Computed values

PBEsol run on Cd2SSe (Cm, monoclinic) finished: mean interatomic distance between selenium and its 4 nearest neighbouring atoms = 2.624 Å, mean interatomic distance between sulfur and its 4 nearest neighbouring atoms = 2.541 Å
PBEsol run on Cd2SeTe (Cm, monoclinic) finished: mean interatomic distance between selenium and its 4 nearest neighbouring atoms = 2.665 Å, mean interatomic distance between tellurium and its 4 nearest neighbouring atoms = 2.789 Å